Simulation summary

m-HfO2, Nb-on-Hf substitution paired with a Ba-on-Hf substitution, charge -2, spin 1/2, about C1 symmetry, nucleus: O with 1 Nb at 2.06 Å and 2 Hf at 2.07 to 2.13 Å, 2.06 Å from the atom with the most spin
functional: DD-PBE0 on HSE06 geometries
isotropic ¹⁷O hyperfine constant A_iso: 3.05 MHz
A_dip(¹⁷O) (A∥ = A_iso + 2A_dip): -3.81 MHz
nuclear quadrupole coupling constant of ¹⁷O: 1.98 MHz
local spin population from Voronoi analysis: 0.034 electrons

monoclinic ZrO2 in P21/c, Sc-on-Zr substitution paired with a N-on-O substitution, charge -1, spin 1/2, on the O site with 4 Zr at a mean 2.21 Å, about C1 symmetry, nucleus: O with 3 Zr at 2.15 to 2.28 Å and 1 Sc at 2.20 Å, 2.69 Å from the atom with the most spin
functional: r²SCAN on HSE06 geometries
remark: this charge is never the stable one; in a test radical the isotropic part was over 25% off the all-electron value
isotropic ¹⁷O hyperfine constant A_iso: -15.6 MHz
A_dip(¹⁷O) (A∥ = A_iso + 2A_dip): -6.90 MHz

alpha-Al2O3 in R-3c, Au-on-Al substitution, charge -1, spin 1/2, about C1 symmetry, nucleus: O with 3 Al at 1.78 to 1.90 Å and 1 Au at 2.42 Å, 2.42 Å from the atom with the most spin
functional: DFT-HSE06
isotropic ¹⁷O hyperfine constant A_iso: 6.95 MHz
A_dip(¹⁷O) (A∥ = A_iso + 2A_dip): 0.58 MHz
nuclear quadrupole coupling constant of ¹⁷O: 3.25 MHz
ηQ: 0.58
local spin population from Voronoi analysis: -0.008 electrons
integrated s spin density inside the atomic PAW sphere: -0.001 electrons